{"compound": "Ba2HfOS3", "space_group": "Immm", "method": "r2SCAN+D3(BJ)", "direction-averaged hole mass mh (harmonic mean) [m₀]": 0.657}
{"compound": "Zr2Co3Al", "space_group": "R-3m", "method": "DFT-r2SCAN", "cell parameter a [angstrom]": 5.043, "c [angstrom]": 11.58, "crystal density [g/cm^3]": 7.545, "nearest-neighbor distance averaged over all atoms [angstrom]": 2.554, "average distance from Zr to its 16 nearest neighbors [angstrom]": 2.928}
{"compound": "KMgAsCl6", "space_group": "P312", "method": "DFT-r2SCAN", "effective mass of electrons [m₀]": 1.54}
{"compound": "Sc2InN3", "space_group": "Immm", "system": "+0.8% biaxial strain parallel to (010)", "method": "DFT-HSE06", "computed direct band gap [eV]": 2.836}
{"compound": "TaGaP", "space_group": "P4/nmm", "system": "on the lattice of TaSiP", "method": "DFT-PBEsol", "computed bandgap [eV]": 0.00}
{"compound": "CoMg", "space_group": "Pm-3m", "method": "HISS", "DOS near EF (about ±0.2 eV) [states/eV per atom]": 0.303, "DOS spin polarization near EF [%]": -13.51, "maximum local spin moment [μB]": 1.947}
{"compound": "K2MgH3F", "space_group": "Immm", "method": "r2SCAN+D3(BJ)", "lowest zone-center optical phonon frequency (negative if imaginary) [cm-1]": 116.7, "relative permittivity εr (electronic contribution, averaged over directions)": 2.635, "isotropically averaged refractive index n(λ → ∞)": 1.623}
{"compound": "Y2Ir2Ag", "space_group": "Immm", "method": "DFT-PBEsol", "remark": "without LO-TO splitting", "highest-frequency Γ mode without LO–TO splitting [cm-1]": 204}